formula  symmetry  case  functional  remark  E_f [eV]
Al2GaSc2N5  Imm2, no. 44  V_Ga^× defect, 50-atom cell, from the pure elements  DFT (PBEsol)  -  7.46
Sn2Sc6Ge  P31m, no. 157  V_Sc^× defect (11-fold site), 27-atom cell, from the pure elements  PET-MAD-S 1.6 (machine-learned potential)  -  2.34
CdPt5P  P4/mmm, no. 123  Cd_P^× defect, 28-atom cell, from the pure elements  HSE06 hybrid DFT  doubtful: it includes the strain energy of another functional's geometry  4.03
Rh9Fe2Mn  P4/mmm, no. 123  V_Rh^× defect (site 1 of 4), 48-atom cell, from the pure elements  GAM  not the ground state; doubtful: it includes the strain energy of another functional's geometry  2.33
hexagonal LaH3O3  P6_3/m, no. 176  H_i^× defect, 28-atom cell, from the pure elements  WC  doubtful: it includes the strain energy of another functional's geometry  1.49
TiHf4NbC6  P3m1  neutral C interstitial, 48-atom cell, from the pure elements  WC  doubtful: it includes the strain energy of another functional's geometry  2.73
AlFeF6  P-31c, no. 163  V_Fe^× defect, 48-atom cell, from the pure elements  r2SCAN meta-GGA  -  13.54
ZnRu2La5  Fmmm, no. 69  V_Ru^× defect, 32-atom cell, from the pure elements  HSE06 hybrid DFT  doubtful: it includes the strain energy of another functional's geometry  1.06
TlYSeTe  R3m, no. 160  Se_i^× defect, 28-atom cell, from the pure elements  PET-OMat-S (machine-learned potential)  -  0.60
Mo5Ta3  Im-3m, no. 229  V_Ta^× defect, 32-atom cell, Ta-rich  r²SCAN+D3(BJ)+SOC  -  5.22
BiAg5Te6  C2/m, no. 12  Te_Ag^× defect (site 1 of 3), 36-atom cell, from the pure elements  PET-OMat-S (machine-learned potential)  -  0.33
FeLaBa2O6  Fm-3m, no. 225  V_Ba^× defect, 30-atom cell, from the pure elements  DFT (PBEsol)  not the ground state  8.15
GaMnCu2Se4  I-42m, no. 121  Cu_Mn^× defect, 32-atom cell, from the pure elements  DFT (PBEsol)  -  0.46
Sn2Ge3S2Se3  Cm, no. 8  V_Ge^× defect (next to 2 S and 4 Se), 30-atom cell, from the pure elements  PET-OMat-S (machine-learned potential)  -  0.24
Ag2BaBSe4  I-42m, no. 121  V_Ag^× defect, 32-atom cell, from the pure elements  DFT (PBEsol)  -  0.63
filled skutterudite Fe4ThP12  -  Fe_P^× defect, 34-atom cell, from the pure elements  TM  doubtful: it includes the strain energy of another functional's geometry  3.05
CrLa3BeS7  P6_3, no. 173  V_S^× defect (site 3 of 3), 24-atom cell, from the pure elements  TM  not the ground state; doubtful: it includes the strain energy of another functional's geometry  3.27
RuNi4  I4/m  neutral C interstitial, 30-atom cell, Ru-rich  MACE-MPA-0 (machine-learned potential)  -  0.52
NbWCo4  P-3m1  neutral O interstitial, 36-atom cell, from the pure elements  MS1  doubtful: it includes the strain energy of another functional's geometry  -1.16
ZrFeF6  Fm-3m, no. 225  V_Fe^× defect, 32-atom cell, from the pure elements  DFT (PBEsol)  -  1.64
Cs2NaInBr6  Fm-3m  neutral Cs interstitial, 30-atom cell, from the pure elements  MACE-MPA-0+D3(BJ) (machine-learned potential)  -  -0.79
tetragonal Rb2TeI6  -  I_Te^× defect, 36-atom cell, from the pure elements  PET-OMat-S (machine-learned potential)  -  1.90
MgCd2Zn3Te6  Pmm2  neutral Zn vacancy (site 3 of 3), 24-atom cell, from the pure elements  WC  doubtful: it includes the strain energy of another functional's geometry  2.37
Ca2Ag  Pnma  neutral Ca-on-Ag antisite, 24-atom cell, Ca-rich  DFT (PBEsol)  -  0.99
AgKCsSb  Ama2, no. 40  Cu_i^× defect, 32-atom cell, from the pure elements  r2SCAN meta-GGA  doubtful  1.98
Ti3InN  Cmmm  neutral In-on-Ti antisite (15-fold site), 30-atom cell, from the pure elements  DFT (PBEsol)  -  2.52
Ni4MgAs2  P4_2/mnm, no. 136  V_As^× defect, 28-atom cell, from the pure elements  DFT-LDA  doubtful: it includes the strain energy of another functional's geometry  2.06
Cu6Mg6Ca  P6/mmm, no. 191  Ca_Mg^× defect (12-fold site), 39-atom cell, from the pure elements  HSE06 hybrid DFT  doubtful: it includes the strain energy of another functional's geometry  1.57
NbSi  P2_13, no. 198  H_i^× defect, 32-atom cell, Si-rich  HSE06 hybrid DFT  doubtful: it includes the strain energy of another functional's geometry  -0.32
Pt3MnO6  Cmmm, no. 65  V_O^× defect (3-fold site), 30-atom cell, from the pure elements  DFT (PBEsol)  not the ground state  2.17
Zn7Pt4Ba3  P-1, no. 2  Zn_Pt^× defect (7-fold site), 28-atom cell, from the pure elements  r²SCAN+D3(BJ)  -  1.66
AgPt2S3  P-3m1, no. 164  S_Pt^× defect (6-fold site), 36-atom cell, from the pure elements  rev-vdW-DF2  doubtful: it includes the strain energy of another functional's geometry  1.45